Simulation summary

Task: estimate the MACE-MPA-0 (machine-learned potential) result for Li2H2SeO5 (space group P21).
Answer: ΔH_f -1.48 eV/atom
When it is measured, the formation enthalpy is -1420 kJ/mol (single crystal, 298.15 K, solution calorimetry).

Q: What does TPSS give for BaCu2O2 (space group I4_1/amd, tetragonal) (remark: doubtful: it includes the strain energy of another functional's geometry)?
A: The ΔH_f is -1.32 eV/atom.